bare (110) face of GaAs, C atom (bonded to O and Co; one of 2 alike) of intact adsorbed CoCp(CO)2, surface concentration Γ = 0.74 nm⁻² | PBEsol ΔSCF on r2SCAN+rVV10 geometries (remark: its lab check passed, but had no case like this; less sure, as electrons probably drifted into a level that the hole pulls down) | core-level C 1s binding energy (from the vacuum level of the adsorbate-free surface, calibrated to one measured line): 292.46 eV
interstitial H near the interface of HfO2/SiO2 on Si(110), 1.2 Å into the Si from interface 1, the upper (110) face of Si against SiO2, bonded to 1 O at charge +1, bonded to 1 Si at charge -1, Fermi level at the VBM of Si, against H2 molecules | HISS (remark: one site in one model; its depth differs with its charge; not checked against measurements) | formation energy (charge +1): -0.15 eV | formation energy (charge -1): 2.34 eV
EtCp adsorbed on Al-terminated NiAl(100) | rev-vdW-DF2 (remark: this method missed its lab check) | formation energy (against CH4(g) and H2(g)): 4.68 eV
clean (110) facet of RuAl, ordered monolayer of the thiol C7H8S (R-SH → RS* + ½ H2, R = benzyl), 3.19 molecules/nm², 2 per cell | BEEF-vdW on rev-vdW-DF2 geometries (remark: this kind of calculation missed its lab check; r2SCAN+rVV10's magnetism here may be an artefact; such changes were mostly too negative; a ring has leant over, and binds through its carbons) | change in work function on coating: -1.24 eV
reaction Ru(acac)3* → Ru(CH₃C(O)CHC(CH₂)O)(acac)2* + H* on Ru(10-15) precovered with 5.9 Si per nm², 1.69 nm² cell, acac: acetylacetonate | RPBE//rev-vdW-DF2 (remark: it binds differently on the clean surface) | energy of the transition state less that on the clean surface, both relative to the gas: 2.57 eV
MgO (space group Fm-3m), Al on Mg's site next to B on Mg's site, charge +2 | DFT (r2SCAN) (remark: such values missed their lab check) | initial-state O 1s binding-energy shift from the perfect crystal (mean over 2 atoms 1.6 Å from the defect's centre): 0.46 eV | initial-state O 1s binding-energy shift from the perfect crystal (one atom 1.9 Å from the defect's centre): 2.49 eV | initial-state O 1s binding-energy shift from the perfect crystal (one atom 2.5 Å from the defect's centre): 1.08 eV | initial-state O 1s binding-energy shift from the perfect crystal (one atom 2.7 Å from the defect's centre, the lower in value of 2 sorts there): -0.17 eV | initial-state O 1s binding-energy shift from the perfect crystal (mean over 2 atoms 2.7 Å from the defect's centre, the higher in value of 2 sorts there): 2.49 eV | initial-state O 1s binding-energy shift from the perfect crystal (one atom 2.9 Å from the defect's centre): 0.94 eV
rearranged a-Si₃N₄ + F + NH system, one impact of a neutral 25 eV Br atom, normal incidence, b(H) = 1.77 Å and b(N) = 1.30 Å, with H 0.7 Å above the top and N at it, T_s = 0 K, depth counted from the highest atom of the host, positive below | r2SCAN molecular dynamics (remark: one trajectory, not a mean; a learned potential made the glass) | gain in potential energy (at 47.3 fs): 9.66 eV | gain in potential energy (at 67.6 fs): 10.59 eV | gain in potential energy (at 148 fs): 12.90 eV | gain in potential energy (at 269.7 fs): 9.85 eV | gain in potential energy (at 390.7 fs): 7.78 eV | gain in potential energy (at 470.8 fs): 5.21 eV
bare copper (111) substrate, band of the C-C stretch of CH bonded to two C and Ru (the lower in wavenumber of 2 such; one mode per cell) at the reacting site after the step RuCp2 → Ru(C5H5)* + C5H5*, cell area 0.9 nm² | r2SCAN+rVV10 (remark: the product may have lower forms) | mean length of the stretching bonds: 1.432 Å | Cartesian force constant between the bond's two atoms (along the bond): 27.7 eV/Å²